isolated slab with 6 metal-atom layers built from bulk antipolar Pbca ZrO2 in the (001) orientation, Miller indices referred to the 10.1 × 5.3 × 5.1 Å cell, unpassivated, 1 Ti_Zr per 53 Å² surface cell, dopants in the second cation layer by one-shot HSE06 on r2SCAN+rVV10 orbitals and geometries (remark: not checked against measurements; includes a lasting rearrangement of the host; the k-mesh can miss a band edge) → ionisation energy (face near the dopants) 8.10 eV, ionisation energy (far face) 7.39 eV, electron affinity (face near the dopants) 3.37 eV, electron affinity (far face) 2.66 eV, calculated band gap (counting any surface states) 4.74 eV
unsupported (10-10) nanosheet of 6 cation layers taken from the wurtzite polymorph of ZnO (P6_3mc), dopants in the second cation layer: 1 Be for Zn in a bare 2×1 cell of 34 Å² by r2SCAN+rVV10 (remark: not checked against measurements; the k-mesh can miss a band edge) → ionisation energy (face near the dopants) 5.97 eV, ionisation energy (far face) 5.91 eV, electron affinity (face near the dopants) 4.82 eV, electron affinity (far face) 4.76 eV, calculated band gap (counting any surface states) 1.16 eV
freestanding Hf0.5Zr0.5O2 membrane with (101) faces and 8 cation layers, derived from the polar oIII polymorph (Pca2_1), polar axis along c, alternating Hf and Zr planes, 3 NH3 adsorbed per 37 Å² surface cell on each side by r2SCAN+rVV10 (remark: not checked against measurements; it may have no barrier to the lower form; some molecules are loosely bound and turn easily; sensitive to the arrangement of H; only metastable; the k-mesh can miss a band edge) → ionisation energy (polarization's positive face) 3.35 eV, ionisation energy (polarization's negative face) 4.44 eV, electron affinity (polarization's positive face) 0.93 eV, electron affinity (polarization's negative face) 2.02 eV, calculated band gap (counting any surface states) 2.42 eV
isolated slab with 6 metal-atom layers built from bulk antipolar Pbca ZrO2 in the (001) orientation, indexed to lattice parameters 10.1, 5.3 and 5.1 Å, clean slab, each 53 Å² surface cell containing 1 O vacancy and 2 Al on outermost-layer Zr sites by one-shot HSE06 on r2SCAN+rVV10 orbitals and geometries (remark: not checked against measurements; the k-mesh can miss a band edge) → ionisation energy (face near the dopants) 7.51 eV, ionisation energy (far face) 7.53 eV, electron affinity (face near the dopants) 2.64 eV, electron affinity (far face) 2.66 eV, calculated band gap (counting any surface states) 4.87 eV
isolated slab of 6 cation layers cleaved from bulk rutile GeO2 (P42/mnm) along the (100) plane, 2×2 in-plane cell, uptake of 3 HF per face per 51 Å² by r2SCAN+rVV10 (remark: not checked against measurements; sensitive to the arrangement of H; the k-mesh can miss a band edge) → ionisation energy (face with the higher vacuum level) 8.53 eV, ionisation energy (face with the lower vacuum level) 8.00 eV, electron affinity (face with the higher vacuum level) 5.66 eV, electron affinity (face with the lower vacuum level) 5.14 eV, calculated band gap (counting any surface states) 2.86 eV
a free-standing (001) film of 6 cation layers cut from antipolar orthorhombic (Pbca) Hf0.5Zr0.5O2, indexed on a 10.0 × 5.2 × 5.1 Å cell, Hf and Zr in alternate planes, bare, doped with 2 Gd for Hf and 1 O vacancy per 53 Å² cell, dopants in the middle layers by r2SCAN+rVV10 (remark: not checked against measurements; the doped film is only metastable; the k-mesh can miss a band edge; 4f levels left out) → ionisation energy (face with the higher vacuum level) 7.05 eV, ionisation energy (face with the lower vacuum level) 6.55 eV, electron affinity (face with the higher vacuum level) 3.15 eV, electron affinity (face with the lower vacuum level) 2.65 eV, calculated band gap (counting any surface states) 3.91 eV
free-standing Hf0.5Zr0.5O2 slab (parent phase: monoclinic P21/c, orientation: (-111), cation layers: 6), Hf and Zr in alternate planes, with 2 H2O taken up on each face, doped with 1 Si for Hf per 44 Å² cell, dopants in the middle layers by r2SCAN+rVV10 (remark: not checked against measurements; sensitive to the arrangement of H; the k-mesh can miss a band edge) → ionisation energy (face with the higher vacuum level before doping) 6.16 eV, ionisation energy (face with the lower vacuum level before doping) 6.60 eV, electron affinity (face with the higher vacuum level before doping) 2.09 eV, electron affinity (face with the lower vacuum level before doping) 2.54 eV, calculated band gap (counting any surface states) 4.07 eV
freestanding HfO2 membrane with (010) faces and 6 cation layers, derived from the centrosymmetric Pbcn polymorph, Miller indices referred to a 4.9 × 5.7 × 5.2 Å cell, 1 H2O adsorbed per 25 Å² surface cell on each side by one-shot HSE06 on r2SCAN+rVV10 orbitals and geometries (remark: not checked against measurements; it may have no barrier to the lower form; sensitive to the arrangement of H; only metastable; the k-mesh can miss a band edge) → ionisation energy (mean of both faces) 7.86 eV, electron affinity (mean of both faces) 1.51 eV, calculated band gap (counting any surface states) 6.36 eV
isolated slab with 6 metal-atom layers built from bulk antipolar Pbca HfO2 in the (001) orientation, Miller indices referred to the 10.0 × 5.2 × 5.0 Å cell, unpassivated, 1 Si_Hf per 52 Å² surface cell, dopants in the second cation layer by r2SCAN+rVV10 (remark: not checked against measurements; includes a lasting rearrangement of the host; the k-mesh can miss a band edge) → ionisation energy (face near the dopants) 6.75 eV, ionisation energy (far face) 7.09 eV, electron affinity (face near the dopants) 2.71 eV, electron affinity (far face) 3.05 eV, calculated band gap (counting any surface states) 4.04 eV
substrate-free film of 6 cation layers cut parallel to (100) from crystalline TiO2 of the α-PbO2 structure type (Pbcn), Miller indices referred to a 4.5 × 5.5 × 4.9 Å cell, 1 HF adsorbed per 27 Å² surface cell on each side by r2SCAN+rVV10 (remark: the same calculation in HSE06 missed its lab check; sensitive to the arrangement of H; the k-mesh can miss a band edge) → ionisation energy (from the bulk band edge, mean of both faces) 8.32 eV
isolated slab with 6 metal-atom layers built from bulk antipolar Pbca ZrO2 in the (001) orientation, Miller indices referred to a 10.1 × 5.3 × 5.1 Å cell, clean surfaces, 2 Gd substituting for Zr and 1 O vacancy per 53 Å² cell, dopants in the central layers by one-shot HSE06 on r2SCAN+rVV10 orbitals and geometries (remark: not checked against measurements; the doped film is only metastable; the k-mesh can miss a band edge; 4f levels left out) → ionisation energy (face with the higher vacuum level) 7.72 eV, ionisation energy (face with the lower vacuum level) 7.29 eV, electron affinity (face with the higher vacuum level) 2.65 eV, electron affinity (face with the lower vacuum level) 2.23 eV, calculated band gap (counting any surface states) 5.06 eV
free-standing ZrO2 slab (parent phase: monoclinic P21/c, orientation: (-111), cation layers: 6), 2 substitutional Sc (Zr site, second cation layer) and 1 V_O per 44 Å² supercell, clean slab by one-shot HSE06 on r2SCAN+rVV10 orbitals and geometries (remark: not checked against measurements; includes a move of the O vacancy to the surface; the k-mesh can miss a band edge) → ionisation energy (face near the dopants) 6.96 eV, ionisation energy (far face) 7.59 eV, electron affinity (face near the dopants) 1.83 eV, electron affinity (far face) 2.46 eV, calculated band gap (counting any surface states) 5.13 eV